Relaxed structures from a DFT study of interstitial C near the interface of nitrided SiO2 on 4H-SiC(11-20)

They can include metastable forms and reference structures, such as a clean host or a free molecule. Learned potentials proposed many of the starting structures, and made any amorphous part.

A periodic cell (C69H4N12O60Si107, charge -1, net moment 1 μB), relaxed in HSE06:
252
Lattice="10.6618 0 0 0 10.0772 0 0.2082 1.0451 27.3764" pbc="T T T"
Si 2.622 0.154 0.6
C 2.712 2.123 0.58
Si 8.003 0.403 0.738
Si 0.937 2.875 0.652
Si 9.929 5.381 0.712
Si 6.187 7.813 0.725
C 6.292 9.688 0.725
Si 6.251 2.851 0.803
Si 4.58 5.279 0.801
Si 0.933 7.831 0.793
N 7.834 2.148 0.944
N 0.855 4.636 0.881
N 6.2 4.599 0.93
N 4.622 7.027 0.942
N 10.01 7.129 0.936
N 0.997 9.593 0.877
C 3.608 9.654 2.143
Si 0.067 0.234 2.184
Si 5.364 0.261 2.214
C 0.029 2.123 2.155
Si 3.568 2.737 2.21
Si 8.9 2.774 2.196
C 3.569 4.636 2.241
C 8.924 4.663 2.161
Si 1.806 5.268 2.218
Si 7.156 5.281 2.218
C 1.87 7.148 2.246
C 7.2 7.169 2.17
Si 3.64 7.748 2.225
Si 8.975 7.797 2.197
C 8.953 9.699 2.172
C 5.333 2.142 2.267
Si 2.711 0.216 3.717
Si 8.061 0.247 3.742
C 2.683 2.115 3.741
Si 0.908 2.749 3.732
Si 9.813 5.281 3.742
Si 6.293 7.796 3.74
C 6.279 9.689 3.742
C 8.052 2.148 3.77
Si 6.261 2.765 3.774
C 0.925 4.642 3.766
C 6.274 4.659 3.777
Si 4.485 5.272 3.772
C 4.513 7.173 3.783
C 9.825 7.183 3.768
Si 0.951 7.791 3.766
C 0.931 9.684 3.755
Si 0.053 0.24 5.289
Si 5.387 0.239 5.278
C 0.041 2.133 5.287
C 5.372 2.134 5.3
Si 3.591 2.75 5.28
Si 8.931 2.762 5.299
C 3.597 4.64 5.301
C 8.932 4.651 5.289
Si 1.821 5.273 5.292
Si 7.158 5.284 5.299
C 1.838 7.17 5.299
C 7.172 7.178 5.285
Si 3.616 7.797 5.298
Si 8.945 7.801 5.294
C 3.608 9.686 5.272
C 8.939 9.689 5.287
C 2.709 2.135 6.826
C 8.04 2.139 6.836
Si 0.934 2.759 6.82
Si 6.264 2.763 6.827
C 0.937 4.647 6.83
C 6.269 4.652 6.834
Si 4.492 5.279 6.829
Si 9.826 5.283 6.822
C 4.503 7.175 6.833
C 9.835 7.176 6.827
Si 0.948 7.799 6.824
Si 6.277 7.801 6.815
C 0.943 9.688 6.831
C 6.273 9.69 6.817
Si 2.717 10.319 6.816
Si 8.05 10.323 6.821
C 7.172 7.179 8.345
Si 5.385 10.325 8.349
C 5.375 2.141 8.357
C 10.709 2.137 8.359
Si 3.6 2.762 8.365
Si 8.933 2.762 8.368
C 3.604 4.652 8.362
C 8.937 4.651 8.36
Si 1.829 5.282 8.358
Si 7.163 5.286 8.36
C 1.841 7.176 8.353
Si 3.615 7.803 8.363
Si 8.947 7.802 8.354
C 3.608 9.693 8.358
C 8.943 9.691 8.358
Si 10.718 10.321 8.37
C 2.71 2.14 9.909
C 8.04 2.141 9.906
Si 0.931 2.759 9.897
Si 6.264 2.769 9.887
C 0.938 4.649 9.891
C 6.273 4.658 9.895
Si 4.5 5.287 9.891
Si 9.825 5.28 9.896
C 4.514 7.184 9.896
C 9.843 7.176 9.881
Si 0.958 7.8 9.884
Si 6.289 7.807 9.878
C 0.948 9.69 9.916
C 6.279 9.695 9.876
Si 2.724 10.322 9.904
Si 8.056 10.325 9.894
C 10.704 2.136 11.427
C 5.381 2.155 11.415
C 8.926 4.648 11.437
C 3.621 4.664 11.424
Si 1.836 5.276 11.418
Si 7.154 5.293 11.431
C 1.857 7.182 11.4
C 7.185 7.19 11.401
Si 3.636 7.806 11.438
Si 8.971 7.807 11.413
C 3.615 9.704 11.446
C 8.944 9.7 11.429
Si 5.401 10.331 11.408
Si 3.592 2.772 11.451
Si 8.92 2.753 11.455
Si 10.722 10.316 11.467
Si 9.848 5.294 12.947
C 9.9 7.18 12.935
C 6.3 9.702 12.94
C 8.019 2.136 13.026
C 2.668 2.154 13.027
Si 0.892 2.732 12.992
Si 6.251 2.779 12.969
C 0.934 4.635 12.957
C 6.27 4.67 13.006
Si 4.485 5.298 12.982
C 4.563 7.18 12.992
Si 1.005 7.799 12.955
Si 6.328 7.807 12.957
Si 2.715 10.347 12.995
Si 8.076 10.308 12.996
C 0.958 9.688 13.061
N 5.224 2.15 14.239
N 2.028 7.115 14.209
N 7.338 7.15 14.245
N 10.571 2.02 14.291
N 3.493 4.634 14.287
N 9.02 9.588 14.32
Si 1.888 5.383 14.388
Si 8.948 7.828 14.411
Si 5.364 10.466 14.37
Si 8.996 2.783 14.518
Si 3.645 2.884 14.46
C 9.005 4.684 14.53
Si 7.25 5.396 14.453
Si 3.602 7.83 14.457
C 3.663 9.697 14.467
Si 10.601 10.349 14.541
H 3.152 10.043 15.375
O 6.384 10.141 15.568
O 0.925 5.172 15.697
O 9.656 7.125 15.713
H 8.422 2.285 15.784
O 6.468 4.974 15.796
Si 9.99 5.518 15.909
O 4.21 7.319 15.865
O 3.149 2.541 15.983
O 0.445 9.95 16.049
O 4.169 4.684 17.097
Si 5.741 5.069 17.221
Si 6.422 10.021 17.158
Si 3.355 3.327 17.411
O 9.562 5.082 17.393
Si 4.625 7.617 17.4
O 5.14 9.136 17.558
O 7.769 9.313 17.625
Si 0.556 10.062 17.684
O 6.447 1.421 17.753
O 5.812 6.581 17.767
O 0.38 1.532 18.071
O 1.943 3.594 18.101
O 6.423 4.008 18.213
O 2.022 9.583 18.163
O 3.373 7.407 18.381
O 4.257 2.499 18.473
O 10.11 9.231 18.528
Si 5.861 2.575 18.694
Si 0.949 2.702 19.02
Si 9.909 5.095 18.986
Si 8.572 9.306 19.03
O 0.434 6.141 19.276
Si 2.744 8.615 19.263
O 10.348 3.603 19.43
O 8.611 5.512 19.861
O 8.012 8.052 19.858
O 8.282 10.623 19.935
O 4.001 9.315 19.998
O 6.333 2.352 20.198
O 1.764 2.124 20.279
O 1.684 8.132 20.348
Si 0.799 6.823 20.755
Si 8.501 6.838 20.806
Si 7.217 1.227 20.959
O 9.968 7.256 21.317
Si 4.566 9.781 21.436
O 6.146 10.174 21.425
O 3.722 1.022 21.776
Si 2.317 1.798 21.753
O 7.484 6.606 22.034
O 8.046 1.976 22.125
C 1.464 5.82 22.084
O 1.17 0.908 22.484
O 2.687 5.773 22.511
O 4.314 8.611 22.511
O 2.621 3.095 22.648
O 9.633 4.158 22.669
Si 8.312 3.296 23.047
O 6.969 4.209 22.955
Si 0.222 5.127 23.233
Si 6.834 5.79 23.288
O 5.317 6.313 23.548
Si 4.903 7.865 23.808
O 10.188 6.292 24.122
O 6.347 8.544 24.075
Si 1.039 10.811 24.084
Si 2.304 3.371 24.202
O 1.048 4.332 24.398
O 10.147 10.753 24.469
O 8.54 2.776 24.576
O 1.841 9.509 24.562
O 7.652 5.973 24.688
O 1.776 1.958 24.831
O 7.563 10.504 25.038
O 3.589 3.75 25.106
O 3.986 8.209 25.12
O 8.851 8.231 25.08
Si 8.883 1.336 25.197
Si 9.057 6.627 25.161
Si 7.403 8.917 25.199
Si 2.827 9.132 25.772
Si 4.03 3.994 26.622
O 6.878 8.404 26.639
O 3.374 10.447 26.64
O 9.437 6.122 26.664
O 9.146 1.334 26.793
H 0.392 3.603 26.807
O 1.896 8.338 26.84
O 5.58 3.473 26.86
O 4.104 5.615 26.879
H 5.964 11.075 27.207

A periodic cell (C69H4N12O60Si107, charge -2), relaxed in HSE06:
252
Lattice="10.6618 0 0 0 10.0772 0 0.2082 1.0451 27.3764" pbc="T T T"
Si 2.621 0.201 0.601
C 2.706 2.17 0.557
Si 0.93 2.905 0.637
Si 7.992 0.444 0.743
Si 9.91 5.404 0.743
Si 6.207 7.849 0.717
C 6.287 9.723 0.725
Si 6.227 2.888 0.788
Si 4.581 5.322 0.813
Si 0.931 7.864 0.784
N 6.196 4.635 0.941
N 0.84 4.668 0.884
N 4.64 7.069 0.941
N 10.007 7.156 0.94
N 0.994 9.628 0.88
N 7.814 2.188 0.953
C 0.021 2.152 2.15
C 3.603 9.69 2.15
Si 0.061 0.263 2.182
Si 5.357 0.292 2.214
Si 3.559 2.77 2.191
Si 8.889 2.802 2.201
C 3.565 4.669 2.248
C 8.917 4.69 2.193
Si 1.802 5.298 2.216
Si 7.152 5.309 2.227
C 1.871 7.178 2.24
C 7.202 7.197 2.175
Si 3.643 7.784 2.218
Si 8.974 7.825 2.201
C 8.947 9.727 2.176
C 5.323 2.173 2.263
Si 2.708 0.241 3.717
Si 8.057 0.269 3.746
C 2.678 2.141 3.735
Si 0.902 2.772 3.728
Si 6.292 7.82 3.74
C 6.275 9.713 3.743
C 8.045 2.169 3.776
Si 6.253 2.788 3.771
C 0.922 4.666 3.768
C 6.268 4.682 3.784
Si 4.479 5.296 3.776
Si 9.811 5.304 3.756
C 4.512 7.197 3.78
C 9.827 7.205 3.771
Si 0.954 7.815 3.763
C 0.928 9.708 3.756
Si 0.051 0.257 5.29
Si 5.384 0.257 5.279
C 5.368 2.152 5.302
C 10.699 2.151 5.288
Si 3.587 2.768 5.277
Si 8.927 2.779 5.303
C 3.595 4.658 5.306
C 8.929 4.668 5.3
Si 1.82 5.291 5.292
Si 7.156 5.301 5.303
C 1.839 7.187 5.296
C 7.172 7.195 5.285
Si 3.615 7.816 5.295
Si 8.945 7.819 5.295
C 3.605 9.705 5.274
C 8.937 9.707 5.289
C 2.707 2.147 6.827
C 8.038 2.15 6.843
Si 0.932 2.77 6.821
Si 6.261 2.774 6.83
C 0.937 4.659 6.832
C 6.269 4.663 6.839
Si 4.492 5.29 6.83
Si 9.826 5.294 6.828
C 4.505 7.186 6.829
C 9.837 7.187 6.827
Si 0.95 7.811 6.822
Si 6.279 7.813 6.815
C 0.943 9.7 6.832
C 6.273 9.701 6.819
Si 2.717 10.33 6.817
Si 8.049 10.333 6.824
C 1.844 7.182 8.348
C 7.176 7.184 8.344
C 5.375 2.146 8.363
C 10.709 2.142 8.363
Si 3.6 2.768 8.365
Si 8.933 2.768 8.374
C 3.606 4.657 8.364
C 8.938 4.656 8.367
Si 1.831 5.288 8.358
Si 7.165 5.292 8.363
Si 3.618 7.809 8.358
Si 8.95 7.808 8.353
C 3.61 9.698 8.358
C 8.944 9.697 8.359
Si 5.386 10.33 8.351
Si 10.72 10.326 8.371
C 2.712 2.139 9.911
C 8.042 2.141 9.913
Si 0.933 2.759 9.9
Si 6.267 2.768 9.893
C 0.942 4.648 9.893
C 6.278 4.657 9.899
Si 4.504 5.286 9.89
Si 9.828 5.28 9.9
C 4.52 7.182 9.889
C 9.848 7.175 9.879
Si 0.963 7.801 9.88
Si 6.294 7.807 9.877
C 0.953 9.69 9.916
C 6.284 9.695 9.879
Si 2.728 10.321 9.903
Si 8.06 10.325 9.897
C 5.386 2.149 11.422
C 10.707 2.129 11.434
C 8.932 4.642 11.445
C 3.627 4.657 11.423
Si 1.842 5.268 11.418
Si 7.16 5.287 11.436
C 1.863 7.175 11.393
C 7.192 7.183 11.4
Si 3.643 7.8 11.429
Si 8.977 7.802 11.412
C 3.623 9.696 11.443
C 8.951 9.694 11.431
Si 5.408 10.325 11.412
Si 8.925 2.748 11.461
Si 3.597 2.765 11.45
Si 10.728 10.309 11.466
C 9.906 7.168 12.933
Si 1.011 7.787 12.946
C 6.31 9.691 12.947
C 2.676 2.139 13.024
C 8.029 2.126 13.035
Si 0.899 2.715 12.999
Si 6.259 2.765 12.977
C 0.941 4.62 12.959
C 6.278 4.657 13.014
Si 4.493 5.284 12.98
Si 9.855 5.282 12.955
C 4.572 7.168 12.978
Si 6.337 7.795 12.956
Si 2.724 10.332 12.993
Si 8.086 10.297 13
C 0.968 9.675 13.055
N 2.035 7.099 14.196
N 7.346 7.133 14.246
N 10.585 1.992 14.305
N 5.236 2.127 14.251
N 3.501 4.615 14.282
N 9.029 9.573 14.323
Si 1.897 5.368 14.385
Si 3.609 7.808 14.439
Si 8.956 7.813 14.41
Si 5.376 10.44 14.384
Si 9.01 2.764 14.53
Si 3.652 2.863 14.455
C 9.017 4.669 14.546
Si 7.257 5.379 14.466
C 3.671 9.674 14.465
Si 10.62 10.315 14.547
H 3.157 10.016 15.373
O 6.378 10.077 15.592
O 0.939 5.165 15.695
O 9.666 7.116 15.71
H 8.43 2.265 15.793
O 6.477 4.953 15.81
O 4.222 7.249 15.824
Si 10.007 5.513 15.926
O 3.132 2.502 15.962
O 0.483 9.84 16.029
O 4.15 4.63 17.079
Si 5.721 5.016 17.226
Si 6.355 9.932 17.186
Si 3.315 3.286 17.396
O 9.606 5.117 17.422
Si 4.563 7.538 17.379
O 5.035 9.075 17.521
O 7.649 9.177 17.721
Si 0.541 9.958 17.679
O 6.387 1.339 17.765
O 5.766 6.528 17.78
O 0.38 1.448 17.955
O 1.887 3.546 18.051
O 6.388 3.936 18.207
O 3.272 7.263 18.289
O 1.946 9.437 18.276
O 4.207 2.453 18.459
O 10.044 9.173 18.49
Si 5.808 2.507 18.694
Si 0.896 2.613 18.945
Si 9.918 5.009 19.028
Si 8.538 9.233 19.077
O 10.252 3.457 19.34
Si 2.692 8.398 19.302
O 0.502 5.923 19.445
O 8.598 5.453 19.857
O 8.256 10.583 19.938
O 8.099 7.998 19.989
O 4.036 8.99 19.985
O 1.704 1.993 20.166
O 6.269 2.274 20.197
O 1.739 7.869 20.457
Si 8.543 6.722 20.884
Si 7.148 1.138 20.951
Si 0.887 6.553 20.968
O 10.015 7.029 21.438
Si 4.54 9.629 21.378
O 6.117 10.032 21.353
O 3.685 0.876 21.53
Si 2.342 1.749 21.632
O 7.47 6.501 22.075
O 7.89 1.885 22.169
C 1.398 5.542 22.302
O 2.822 3.063 22.365
O 1.2 0.94 22.453
O 9.364 4.147 22.54
O 4.285 8.58 22.568
Si 8.133 3.235 23.047
O 6.779 4.139 23.012
O 2.502 5.29 23.141
Si 10.692 4.879 23.233
Si 6.761 5.73 23.328
O 5.277 6.336 23.578
Si 2.413 3.681 23.855
Si 4.919 7.892 23.872
Si 1.272 0.938 24.077
O 6.369 8.565 24.107
O 0.772 3.786 24.168
O 10.138 5.978 24.291
O 10.402 0.947 24.604
O 2.294 2.044 24.579
O 8.47 2.784 24.574
O 1.901 9.601 24.567
O 7.563 5.899 24.741
O 7.793 10.446 24.948
O 3.56 4.022 25.036
O 8.887 8.101 25.024
Si 9.006 1.4 25.2
Si 8.993 6.497 25.214
O 4.018 8.246 25.183
Si 7.501 8.897 25.176
Si 2.842 9.186 25.781
Si 3.997 4.078 26.547
O 6.971 8.466 26.649
O 3.399 10.469 26.685
O 9.143 1.394 26.814
O 5.549 3.538 26.843
H 0.39 3.647 26.784
O 9.327 6.104 26.76
O 1.889 8.381 26.83
O 4.091 5.688 26.903
H 5.956 11.107 27.208

A periodic cell (C137H8N24O120Si214, charge +2), relaxed in HSE06:
503
Lattice="10.6618 10.0772 0 -10.6618 10.0772 0 0.2082 1.0451 27.3764" pbc="T T T"
Si -8.035 10.237 0.626
Si 2.631 10.246 0.619
C -7.944 12.2 0.59
C 2.721 12.205 0.578
Si 0.947 2.876 0.676
Si -0.706 5.39 0.714
Si -4.466 7.816 0.734
Si 6.19 7.809 0.733
C -4.363 9.688 0.722
C 6.3 9.683 0.719
Si 0.946 12.958 0.658
Si -0.712 15.463 0.701
Si 4.589 5.279 0.804
Si 0.936 7.843 0.791
Si -2.654 10.479 0.754
Si 8.008 10.473 0.756
Si -4.396 12.926 0.812
Si 6.262 12.924 0.803
Si 4.589 15.356 0.798
Si 0.933 17.913 0.802
N -4.449 4.6 0.91
N 0.873 4.638 0.867
N -6.033 7.032 0.919
N 4.621 7.029 0.925
N -0.651 7.134 0.916
N -9.661 9.599 0.873
N 1.004 9.602 0.867
N -2.814 12.225 0.933
N 7.849 12.222 0.924
N -4.454 14.676 0.916
N 0.872 14.719 0.868
N -0.651 17.211 0.92
C -1.731 4.663 2.132
C -7.044 9.652 2.14
C 3.617 9.654 2.138
C 0.038 12.202 2.146
C -1.73 14.741 2.135
Si 0.073 0.232 2.194
C 0.036 2.122 2.153
Si -1.755 2.77 2.193
C 3.578 4.635 2.235
Si -3.501 5.279 2.213
Si 1.818 5.269 2.221
C 1.875 7.149 2.23
C -3.455 7.167 2.162
C 7.205 7.166 2.163
Si -7.014 7.745 2.224
Si 3.645 7.747 2.224
Si -1.682 7.797 2.199
C -1.7 9.697 2.17
C 8.961 9.695 2.173
Si -5.289 10.336 2.22
Si 0.074 10.314 2.188
Si 5.373 10.335 2.217
Si -7.082 12.817 2.229
Si 3.579 12.817 2.216
Si -1.751 12.851 2.195
C 3.58 14.714 2.232
Si 1.816 15.345 2.219
Si -3.499 15.357 2.215
C 1.878 17.225 2.237
Si -1.683 17.87 2.199
C -5.32 12.218 2.264
C 5.343 12.218 2.258
Si 0.915 2.747 3.739
Si -0.841 5.28 3.736
Si -4.364 7.795 3.743
Si 6.298 7.794 3.743
C -4.376 9.686 3.74
C 0.937 9.683 3.749
C 6.285 9.686 3.738
Si -7.945 10.29 3.724
Si -2.595 10.323 3.746
Si 2.717 10.292 3.72
Si 8.066 10.321 3.747
C -7.973 12.188 3.742
C 2.69 12.19 3.735
Si 0.916 12.826 3.733
Si -0.841 15.356 3.736
C 0.932 4.64 3.757
C -4.379 4.656 3.767
Si 4.494 5.271 3.775
C -6.142 7.17 3.776
C -0.831 7.18 3.758
C 4.518 7.171 3.776
Si 0.957 7.791 3.764
C -9.725 9.681 3.754
C -2.601 12.224 3.762
C 8.06 12.224 3.76
Si -4.391 12.841 3.778
Si 6.269 12.84 3.773
C -4.379 14.734 3.77
C 0.933 14.718 3.758
Si 4.493 15.347 3.772
C -0.83 17.257 3.761
Si 0.957 17.866 3.769
Si 0.058 0.236 5.293
C 0.046 2.129 5.284
Si -1.725 2.758 5.296
C -1.725 4.647 5.276
C 3.602 4.636 5.296
Si -3.498 5.28 5.295
Si 1.827 5.27 5.292
C -3.485 7.174 5.281
C 1.843 7.167 5.292
C 7.177 7.174 5.28
Si -7.042 7.792 5.298
Si -1.713 7.797 5.292
Si 3.62 7.794 5.297
C -7.048 9.681 5.271
C -1.718 9.685 5.283
C 3.613 9.682 5.269
C 8.944 9.685 5.284
Si -5.27 10.313 5.281
Si 0.058 10.314 5.29
Si 5.392 10.313 5.279
C -5.284 12.207 5.297
C 0.047 12.207 5.281
C 5.378 12.208 5.293
Si -7.064 12.824 5.285
Si -1.724 12.836 5.297
Si 3.598 12.824 5.28
C -1.724 14.725 5.279
C 3.602 14.714 5.295
Si 1.826 15.347 5.292
Si -3.497 15.358 5.297
C 1.843 17.244 5.296
Si -1.712 17.874 5.293
Si 0.939 2.754 6.82
C -4.389 4.647 6.827
C 0.94 4.642 6.825
Si -0.831 5.278 6.816
Si 4.497 5.274 6.828
C -6.156 7.17 6.832
C -0.824 7.171 6.822
C 4.506 7.17 6.83
Si -4.382 7.797 6.815
Si 0.951 7.794 6.822
Si 6.281 7.796 6.814
C -9.715 9.682 6.832
C -4.385 9.684 6.816
C 0.947 9.683 6.829
C 6.277 9.684 6.814
Si -7.941 10.313 6.818
Si -2.609 10.318 6.82
Si 2.72 10.315 6.815
Si 8.053 10.317 6.821
C -7.948 12.206 6.824
C -2.616 12.211 6.831
C 2.714 12.207 6.821
C 8.045 12.211 6.829
Si -4.392 12.836 6.827
Si 0.939 12.832 6.818
Si 6.269 12.835 6.824
C -4.389 14.724 6.829
C 0.941 14.72 6.826
Si -0.831 15.355 6.818
Si 4.496 15.351 6.827
C -0.823 17.248 6.824
Si 0.951 17.871 6.826
C -3.489 7.172 8.345
C 7.174 7.172 8.343
Si -5.276 10.319 8.347
Si 5.387 10.318 8.345
C 0.05 2.13 8.357
Si -1.726 2.755 8.362
C -1.724 4.644 8.351
C 3.606 4.645 8.36
Si -3.497 5.28 8.355
Si 1.831 5.276 8.355
C 1.842 7.17 8.351
Si -7.046 7.796 8.364
Si -1.714 7.795 8.351
Si 3.616 7.797 8.36
C -7.051 9.686 8.359
C -1.717 9.684 8.356
C 3.61 9.686 8.356
C 8.945 9.684 8.357
Si 0.057 10.315 8.367
C -5.283 12.212 8.354
C 0.05 12.208 8.356
C 5.378 12.211 8.351
Si -7.058 12.834 8.363
Si -1.725 12.834 8.364
Si 3.603 12.834 8.359
C -1.723 14.722 8.356
C 3.606 14.723 8.359
Si -3.496 15.357 8.357
Si 1.831 15.353 8.356
C 1.843 17.248 8.355
Si -1.713 17.872 8.353
Si 0.058 20.391 8.372
Si 0.933 2.751 9.894
C -4.39 4.649 9.889
C 0.938 4.64 9.889
Si -0.837 5.272 9.885
Si 4.501 5.28 9.887
C -6.148 7.176 9.902
C -0.819 7.168 9.881
C 4.514 7.176 9.895
Si -4.374 7.8 9.876
Si 0.957 7.792 9.881
Si 6.29 7.799 9.874
C -9.712 9.682 9.922
C -4.382 9.687 9.876
C 0.949 9.682 9.917
C 6.28 9.686 9.873
Si -7.938 10.314 9.903
Si -2.607 10.318 9.888
Si 2.723 10.315 9.898
Si 8.057 10.316 9.891
C -7.951 12.21 9.908
C -2.62 12.211 9.904
C 2.71 12.21 9.904
C 8.041 12.209 9.9
Si -4.395 12.839 9.882
Si 0.933 12.83 9.893
Si 6.266 12.838 9.879
C -4.388 14.727 9.892
C 0.939 14.719 9.891
Si -0.836 15.351 9.891
Si 4.499 15.357 9.887
C -0.817 17.246 9.883
Si 0.959 17.87 9.887
C 0.042 2.127 11.428
Si -1.743 2.742 11.443
C -1.741 4.637 11.424
C 3.619 4.655 11.424
Si -3.512 5.284 11.42
Si 1.835 5.266 11.413
C -3.48 7.181 11.404
C 1.854 7.173 11.403
C 7.186 7.181 11.401
Si -7.028 7.798 11.442
Si -1.696 7.797 11.408
Si 3.634 7.797 11.431
C -7.048 9.695 11.449
C -1.72 9.689 11.429
C 3.612 9.693 11.444
C 8.946 9.69 11.433
Si -5.264 10.324 11.402
Si 5.4 10.322 11.398
C -5.28 12.225 11.413
C 0.041 12.204 11.429
C 5.379 12.222 11.407
Si -7.069 12.842 11.442
Si -1.741 12.824 11.447
Si 3.592 12.841 11.438
C -1.735 14.718 11.437
C 3.618 14.733 11.423
Si 1.836 15.345 11.416
Si -3.507 15.364 11.423
C 1.855 17.252 11.411
Si -1.689 17.876 11.412
Si 0.055 10.308 11.459
Si 0.06 20.385 11.471
Si -0.823 5.279 12.923
C -0.769 7.165 12.94
C -4.367 9.691 12.943
C 6.299 9.691 12.936
Si -0.809 15.364 12.938
C -0.76 17.25 12.943
Si 0.889 2.723 12.988
C 0.927 4.625 12.957
Si 4.482 5.289 12.977
C -6.103 7.172 13.011
C 4.561 7.17 12.992
Si -4.341 7.795 12.954
Si 1 7.782 12.953
Si 6.328 7.797 12.951
Si -7.949 10.341 12.992
Si -2.596 10.297 12.983
Si 2.71 10.336 12.985
Si 8.076 10.297 12.993
C -7.996 12.224 13.024
C -2.641 12.203 13.025
C 2.664 12.218 13.019
C 8.014 12.2 13.017
Si 0.892 12.8 12.987
Si 6.247 12.845 12.953
Si -4.408 12.851 12.959
C -4.393 14.74 13.004
C 0.936 14.703 12.962
C 6.26 14.735 12.996
Si 4.478 15.366 12.977
Si 1.008 17.869 12.965
C 0.952 9.673 13.071
C 0.958 19.759 13.084
N 2.017 7.104 14.225
N -5.43 12.223 14.24
N 5.22 12.219 14.23
N -3.326 17.222 14.249
N 2.032 17.187 14.234
N -0.093 2.018 14.299
N 3.488 4.626 14.295
N -3.341 7.135 14.256
N -1.662 9.567 14.324
N 9.019 9.584 14.336
Si 5.351 10.46 14.342
N -0.09 12.078 14.304
N 3.494 14.7 14.296
Si -3.439 5.378 14.439
Si 1.878 5.369 14.384
Si -1.73 7.802 14.404
Si 3.595 7.817 14.44
Si -5.303 10.465 14.355
Si 3.643 12.949 14.435
Si -7.013 12.952 14.438
Si -3.402 15.468 14.433
Si 1.889 15.452 14.389
Si -1.715 17.899 14.41
Si -1.679 2.764 14.5
C -1.684 4.664 14.499
Si -7.059 7.834 14.472
C -6.999 9.699 14.472
C 3.656 9.683 14.462
Si -0.095 10.336 14.509
Si -1.67 12.852 14.51
C -1.651 14.751 14.527
Si -0.066 20.429 14.558
H 3.153 10.04 15.368
H -7.514 10.055 15.372
O -4.286 10.144 15.577
O 6.353 10.145 15.564
O 0.899 5.157 15.702
O -1.041 7.095 15.736
O 0.927 15.239 15.709
O -1.012 17.197 15.725
O -4.231 4.951 15.791
Si -0.707 5.478 15.847
H -2.237 12.36 15.785
H 8.412 12.358 15.776
O -4.157 15.034 15.797
O 4.197 7.309 15.868
O -6.447 7.4 15.923
Si -0.67 15.592 15.892
O -7.486 12.598 15.978
O 3.142 12.582 15.964
O 0.331 9.925 16.1
O 0.419 20.088 16.115
O 4.214 4.682 17.11
Si 6.393 10.037 17.138
Si -4.148 10.055 17.141
O 4.103 14.75 17.122
Si -4.874 15.146 17.209
Si 5.688 15.12 17.201
O -1.193 4.96 17.321
Si -5.978 7.646 17.441
Si 4.664 7.602 17.369
Si -7.244 13.389 17.375
Si 3.303 13.372 17.379
O -1.093 15.164 17.4
O 5.128 9.132 17.58
O 7.758 9.356 17.596
O -2.692 9.452 17.574
O -5.321 9.106 17.694
Si 0.578 10.06 17.662
Si 0.509 20.168 17.739
O -4.854 6.538 17.788
O 5.846 6.582 17.763
O -4.114 11.508 17.794
O 6.388 11.494 17.782
O 1.84 13.544 18.025
O 2.011 3.599 18.087
O 2.044 9.591 18.096
O 0.355 1.563 18.205
O -4.195 14.107 18.235
O 6.361 14.076 18.23
O -8.729 9.56 18.3
O 0.22 11.475 18.274
O 3.423 7.415 18.408
O -6.35 12.56 18.454
O 4.182 12.569 18.489
O 3.451 17.555 18.465
O -0.596 19.329 18.586
Si 5.786 12.648 18.7
Si -4.751 12.668 18.689
O -0.476 9.015 18.796
Si -0.803 5.135 18.86
O 0.237 6.415 18.909
Si 1.016 2.763 19.03
Si 8.511 9.335 19.014
Si -0.781 15.155 18.978
Si -2.189 9.319 19.074
Si 0.891 12.748 19.05
Si 2.85 8.685 19.195
Si -7.931 8.615 19.348
O 0.455 16.148 19.327
O -0.122 3.824 19.497
O -0.36 13.664 19.457
Si 0.21 7.748 19.785
O -2.835 8.018 19.756
O 7.893 8.082 19.816
O -2.025 5.523 19.866
O 8.226 10.643 19.94
O -2.038 15.633 19.885
O 4 9.39 20.031
O -2.361 10.579 20.037
O -6.764 9.453 20.092
O 1.655 8.234 20.22
O 6.248 12.425 20.22
O -4.295 12.452 20.209
O 1.777 12.239 20.293
O -8.835 12.336 20.334
O 1.787 18.039 20.49
Si -2.267 6.863 20.739
Si 0.671 16.908 20.745
Si -2.221 16.989 20.769
Si -3.448 11.346 21.012
Si 7.157 11.308 20.952
O -0.754 7.492 21.055
O -0.753 17.52 21.227
O 2.137 5.744 21.327
Si 4.553 9.808 21.494
Si -6.121 9.874 21.504
O -4.531 10.226 21.473
O 6.126 10.178 21.491
Si -8.338 11.946 21.801
Si 2.318 11.929 21.775
O 3.7 11.113 21.854
O -6.912 11.222 21.922
O 1.045 15.846 21.913
C 1.303 5.473 22.007
O -3.194 16.736 22.024
O -3.125 6.628 22.053
O -2.584 12.09 22.147
O 7.991 12.06 22.125
O 4.286 8.574 22.501
O -6.36 8.661 22.539
O -9.491 11.046 22.493
O 1.144 11.067 22.488
O 2.64 13.257 22.636
O 2.51 3.23 22.7
O -1.022 4.056 22.722
O -0.959 14.238 22.677
O -3.646 14.335 22.94
O 6.965 14.336 22.954
Si 8.213 13.319 23.089
Si -2.316 13.41 23.069
Si 0.201 15.287 23.183
Si -3.837 5.837 23.309
Si -3.813 15.913 23.287
Si 0.019 4.995 23.465
O 5.298 6.327 23.532
O -5.359 6.369 23.514
Si -5.737 7.941 23.84
Si 4.922 7.899 23.832
O -0.504 6.378 23.986
O -0.473 16.487 23.997
O -4.274 8.563 24.063
O 6.366 8.552 24.058
Si -9.682 10.8 24.084
Si 0.997 10.877 24.091
Si 2.32 13.498 24.209
O 1.236 14.674 24.248
Si 2.3 3.33 24.311
O 1.158 4.495 24.434
O -0.554 10.758 24.445
O 10.082 10.758 24.41
O -8.811 9.549 24.547
O 1.874 9.616 24.54
O -2.082 12.908 24.593
O 8.505 12.86 24.606
O -2.968 6.007 24.67
O -2.969 16.101 24.66
O 1.624 12.175 24.819
O -9.04 12.075 24.862
O -1.795 8.304 25.027
O 7.517 10.525 25.034
O -3.122 10.57 25.013
O 3.961 8.235 25.098
O -6.673 8.252 25.124
O -7.065 13.798 25.134
O 3.61 13.822 25.103
Si -1.563 16.768 25.135
O -1.798 18.365 25.064
Si -1.602 6.723 25.166
Si 7.398 8.934 25.216
Si -3.253 8.989 25.213
Si 8.849 11.397 25.225
Si -1.784 11.452 25.216
Si -7.84 9.172 25.793
Si 2.826 9.19 25.779
O -1.111 6.154 26.58
O -3.748 8.425 26.629
O 6.872 8.396 26.63
O -7.298 10.496 26.616
O 3.379 10.496 26.62
Si 4.045 14.068 26.642
O -1.129 16.223 26.591
Si -6.611 14.062 26.676
H 0.414 3.605 26.816
O 1.872 8.375 26.797
O -1.512 11.402 26.794
O 9.155 11.388 26.793
O 5.597 13.55 26.845
H 0.417 13.697 26.795
O 1.883 18.439 26.82
O 4.114 5.611 26.866
O -5.065 13.543 26.856
O 4.119 15.694 26.859
H -4.695 11.084 27.21
H 5.969 11.079 27.207
